Calculations on NbTaO5 in Cm with hybrid DFT (HSE06) yield a mean bond length at the Ta site for 5-fold coordination of 1.926 angstrom.
Calculations on AuNbTa in Ima2 with DFT (r2SCAN) yield a mean bond length at the Ta site for 5-fold coordination of 2.783 angstrom.